{"compound": "calcium-doped wurtzite ZnO (8.33% of cation sites)", "system": "zero pressure, one Zn44Ca4O48 SQS, single-domain state", "method": "DFT (r2SCAN)", "remark": "not checked against measurements", "piezoelectric coefficient e33 [C/m²]": 1.43, "piezoelectric coefficient e31 [C/m²]": -0.63, "piezoelectric coefficient e15 [C/m²]": -0.47, "effective e31 of a clamped film [C/m²]": -1.48}
{"compound": "Ce-doped polar orthorhombic HfO2 (Pca2₁) with Ce on 25% of cation sites", "system": "σ = 0, Hf24Ce8O64 SQS (one configuration), monodomain, direction 1 = longest axis, direction 3 = +P defined from the fluorite structure", "method": "DFT (r2SCAN)", "remark": "not checked against measurements", "piezoelectric coefficient e33 [C/m²]": -1.23, "piezoelectric coefficient e31 [C/m²]": -1.28, "piezoelectric coefficient e32 [C/m²]": -1.18, "piezoelectric coefficient e15 [C/m²]": -0.15, "piezoelectric coefficient e24 [C/m²]": 0.64}